Simulation summary

Calculations on an isolated Ru adatom at the A-type step (square microfacet) of Ru(0001), with every third edge site occupied by Ta with transition-state theory on RPBE with PBEsol's prefactor (remark: the same calculation in r2SCAN+rVV10 missed its lab check on barriers; the added element's arrangement is assumed) yield a jump rate per path over the step edge to the lower terrace at 25 °C of 0.00033 s⁻¹, a jump rate per path over the step edge to the lower terrace at 100 °C of 0.55 s⁻¹, a jump rate per path over the step edge to the lower terrace at 250 °C of 2600 s⁻¹ and a jump rate per path over the step edge to the lower terrace at 400 °C of 280000 s⁻¹. Calculations on the gas-phase DEA pathway of MoCl$_2$(CO)$_2$ with MoCl$_2$(CO)⁻ as the ionic fragment and CO as the neutral fragment with r2SCAN-D4//ωB97X-D3(BJ) (remark: not checked against measurements) yield a thermochemical reaction threshold ΔE(0 K) of -0.37 eV.